DFT results

[r²SCAN] Ta7WGe16 (P222), (311) surface: surface energy = 1.16 J/m²
[r2SCAN+rVV10] NaPtGa2 (Pnma), (111)-oriented surface: surface energy = 0.94 J/m²
[r²SCAN] CaZrO3 (R3c), (02-21)-oriented surface: surface energy = 1.55 J/m²
[r2SCAN+rVV10] Cs2Ba (P63/mmc), (10-13)-oriented surface (remark: perhaps lowered by a distortion): surface energy = 0.15 J/m²
[r2SCAN+rVV10] NaCuAl2Te4 (I-4), (110)-oriented surface: surface energy = 0.41 J/m²
[r²SCAN] double perovskite Ba2CaWO6 (Fm-3m), (110)-oriented surface: surface energy = 1.07 J/m²
[r2SCAN+rVV10] Hg10GeTcSe4S8 (P1), (10-1)-oriented surface: surface energy = 0.34 J/m²
[r²SCAN] SrSi4O9 (Pbcm), (010) surface: surface energy = 0.53 J/m²
[r²SCAN] Hf2Sb (I4/mmm), (112)-oriented surface: surface energy = 1.39 J/m²
[PBEsol] TiTaCo (I4mm), (102)-oriented surface: surface energy = 2.58 J/m²
[r²SCAN] MnFe6Co4Al (P4/nmm), (001)-oriented surface: surface energy = 2.30 J/m²
[r2SCAN+rVV10] Cs8(SH)4(SeH)3F (Pm), (111)-oriented surface, another cut of the same face: surface energy = 0.24 J/m²
[PBEsol] Ca4ScGa2AlO10 (P21/c), (20-1)-oriented surface: surface energy = 1.36 J/m²
[r²SCAN] Zr2Pt2N (P-3m1), (01-11)-oriented surface: surface energy = 1.51 J/m²
[r²SCAN] Co3FeN4 (P-43m), (110)-oriented surface: surface energy = 1.50 J/m²
[r2SCAN+rVV10] CsCuPd3Se4 (P3m1), (01-11)-oriented surface (remark: may be polar): surface energy = 0.52 J/m²